Calculated properties

Sr2FeH6 (Fm-3m) | DFT-r2SCAN (remark: doubtful: it includes the strain energy of another functional's geometry) | formation energy: -0.58 eV/atom
Co2NiCu2 (R3m), (0001) biaxial strain, ε = -0.5% | EAM (force field) | energy relative to the unstrained cell: 0.582 meV/atom | mean in-plane stress, positive in tension: -1.665 GPa